First-principles data

We ran r2SCAN+rVV10 on tetragonal (P42/nmc) ZrO2 with Sr on 3.12% of the cation sites and compensating vacancies on 1.56% of the O sites (clamped to the polar phase's (111) plane at -2% biaxial strain, in its own lowest orientation, one quasi-random Zr31SrO63 cell) and found that its mean net Bader charge of Sr is 1.59 e, its mean net Bader charge of Zr is 2.69 e and its mean net Bader charge of O is -1.35 e.
When aqueous-phase Si–O bond scission in the SiO2 cluster model Si(OH)3-OSi(OH)3 by CH3COOH (with 3 extra explicit water molecules and 1 M etchant, via an associative route) is calculated with ωB97M-V/C-PCM//B3LYP-D4 (remark: this method missed its lab check), the ΔG(separated reactants → reactant complex) at 25 °C is 3.7 kJ/mol, the G_rel of the 1st TS (forming Si–O bond, 25 °C, zero at separated reactants) is 69.4 kJ/mol, the ΔG of the first intermediate (adduct) vs. separated reactants at 25 °C is 66.9 kJ/mol, the relative free energy of the second transition structure (H transfer) at 25 °C, with the sum of the isolated reactants set to zero is 71.6 kJ/mol, the second-intermediate free energy referenced to the free reactants (adduct, 25 °C) is 64.3 kJ/mol and the relative Gibbs energy of TS3 (Si-O scission, 25 °C, separated reactants = 0) is 69.9 kJ/mol.
We ran PBEsol on HSE06 geometries on a P-site vacancy in zinc-blende gallium phosphide (charge 0, spin 1/2, about Cs symmetry, nucleus: P with 4 Ga at 2.35 to 2.39 Å, 4.54 Å from the atom with the most spin, mean of 2 alike) (remark: this charge is never the stable one) and found that its N↑ − N↓ in the atom's Voronoi cell is 0.025 electrons.
We ran RPBE//r2SCAN+rVV10 on the etch step (*Si)2(*SiCl)SiCl + Cl2(g) → (*Si)(*SiCl)SiCl2 + *SiCl (Cl2 breaking the Si-Si back bond) on (2×1) Si(100) with Cl on every dimer atom, one each (simulation cell with a 1.18 nm² cross-section parallel to the surface) (remark: not checked against measurements) and found that its energy of adsorption before the reaction step (negative if bound) is 0.06 eV and its reaction energy referenced to the separated reactants is -0.05 eV.
We ran optB88-vdW//rev-vdW-DF2 on CH3C-covered Si-terminated Mo5Si3(110) (1.01 nm² of surface per periodic cell) (remark: not checked against measurements; at best metastable in rev-vdW-DF2; a forced packing, past saturation) and found that its adsorbate formation energy averaged over the layer, 10.9 nm⁻², with chemical potentials set by CH4(g) and H2(g) is 2.47 eV and its adsorbate formation energy averaged over the layer, 11.9 nm⁻², with chemical potentials set by CH4(g) and H2(g) is 2.80 eV.
We ran CCSD(T)//ωB97X-D3(BJ) on the gas-phase DI channel e⁻ + MoO2Br2 → 2e⁻ + MoOBr2⁺ + O (remark: not checked against measurements; some of this molecule's thresholds have a large triples correction) and found that its 0 K thermochemical threshold energy is 15.10 eV.
We ran transition-state theory on rev-vdW-DF2//r2SCAN+rVV10 (no better than guessing on published processes) on the initial uptake of HfI4 after the inhibitor acetylacetone (enol) (100 Pa; a full layer wherever it stays) on bare Ru(0001) versus amorphous HfO2 with 6.7 OH per nm² (precursor at 10 Pa) (remark: this method missed its lab check on sticking probabilities; first steps on ideal surfaces, not a film's selectivity; one patch of a glass that a learned potential made; this approach missed its lab check on selectivity; uptake on HfO2 is rough; uptake on Ru(0001) is rough) and found that its lg of the substrate-to-substrate uptake rate ratio, Ru(0001) divided by HfO2, T = 150 °C is 13.3 and its lg of the substrate-to-substrate uptake rate ratio, Ru(0001) divided by HfO2, T = 250 °C is 11.7.
We ran optB88-vdW//rev-vdW-DF2 on CH3* on Ru(0001) at an EtCp precoverage of 1.3 nm⁻² (1.59 nm² of surface per periodic cell) (remark: the same calculation in rev-vdW-DF2 missed its lab check on clean surfaces; the clean surface's cell may differ in width) and found that its adsorption energy difference from the bare surface (positive if weaker) is 0.14 eV.